First-principles data

Compound & Space group & System & Functional & Remark & Thermopower S with 1e+18 carriers/cm³ at 900 K [μV K⁻¹] \\
\hline
monoclinic Sr$_{2}$Zn$_{2}$As$_{3}$ & C2/m & conduction electrons & r2SCAN + spin-orbit coupling & The undoped crystal's own electrons and holes change the coefficient by 10 μV/K or more up to 10¹⁹ per cm³ at 600 K and up to 10²⁰ at 900 K, and the second set's often at heavier doping and lower temperature too. Those values hang on the gap, and on giving electrons and holes the same relaxation time. r2SCAN usually makes a gap too narrow. HSE06 gives these bands a gap of 0.65 eV & -2 \\
monoclinic Ta$_{2}$PdSe$_{2}$S$_{4}$ & C2/m & conduction electrons & HSE06 + spin-orbit coupling & - & -7 \\